Calculated properties

[DFT-PBE] tausonite (strontium titanate), Bi incorporated on the Sr sublattice, 1 in every 8 substituted: theoretical maximum gap around the Fermi energy = 2.114 eV, theoretical E_gap (HOMO-LUMO) = 0.000 eV; vs experiment: undoped SrTiO3 (Pm-3m): band gap = 3.2 eV (298 K)
[DFT (LDA)] ordered Cd0.5Zn0.5Se0.5Te0.5 in #160: theoretical maximum gap around the Fermi energy = 0.473 eV, theoretical E_gap (HOMO-LUMO) = 0.473 eV
[DFT-PBE] Cd3 Se1 Te2 in #156, (11-20)-oriented surface, thickness t = 6.9 Å: average nearest-neighbor distance = 2.731 Å, film thickness (nucleus to nucleus) = 5.108 Å, separation of the closest pair of atoms = 2.620 Å
[MACE-MPA-0 (machine-learned potential)] Ni1 Pt1 Ru2 in #99, (110)-oriented surface, thickness t = 9.5 Å: specific surface energy = 2.43 J m⁻²
[PBE+rVV10L] Hf1 O4 Sn1 in #13 (remark: doubtful: it includes the strain energy of another functional's geometry): formation energy per atom = -2.63 eV/atom
[DFT (LDA)] ordered PbS0.5Se0.5 in #12, (010)-oriented surface, thickness t = 6.3 Å: specific surface energy = 0.70 J m⁻²
[SevenNet-0 (machine-learned potential)] orthorhombic cesium lead bromide in #62, (010)-oriented surface, thickness t = 6.8 Å: specific surface energy = 0.14 J m⁻²
[DFT (r2SCAN)] NiSi2 in Fm-3m, (111) surface, 15.7 Å film (remark: doubtful: it includes the strain energy of another functional's geometry): specific surface energy = 1.15 J m⁻²
[DFT-PBEsol] Ca1 Mg1 O4 in #14, (001)-oriented surface, thickness t = 7.8 Å: theoretical band-gap energy = 3.01 eV
[DFT-PBEsol] anatase titanium dioxide in #141, (110)-oriented surface, thickness t = 4.0 Å: IP = 6.02 eV; vs experiment: TiO2 (anatase, I41/amd): ionisation energy = 7.3 eV (valence band maximum relative to vacuum)
[DFT (LDA)] WMoO6 in Pm, sheet, 2 layers (remark: doubtful): IP = 7.99 eV
[rev-vdW-DF2] Se1 Si1 Zn3 in #156, 2D sheet, 1L (remark: doubtful): work function φ = 4.69 eV
[DFT (r2SCAN)] ordered Si0.5Ge0.5 in #44, S incorporated on the Ge sublattice, 1 in every 16 substituted (remark: doubtful: it includes the strain energy of another functional's geometry): energy of substitution = 0.82 eV
[DFT-PBEsol] orthorhombic stannous fluoride, (001)-oriented surface, thickness t = 16.5 Å (remark: doubtful: the cells may differ in a second way, such as a distortion that only some of them made, so their differences needn't come from the stated change): average nearest-neighbor distance = 2.090 Å, film thickness (nucleus to nucleus) = 16.48 Å, separation of the closest pair of atoms = 2.084 Å
[DFT-PBEsol] ordered Sn0.25Si0.25Ge0.5 in #115: mean density of states in a window of roughly ±0.4 eV centred on EF = 0.059 states/eV per atom, enthalpy of mixing ΔH_mix from the F-43m end members SiGe and SnGe = 43.08 meV/atom
[MACE-MPA-0 (machine-learned potential)] B4 Co2 Mo1 in #71, (001)-oriented surface, thickness t = 18.5 Å: specific surface energy = 2.52 J m⁻²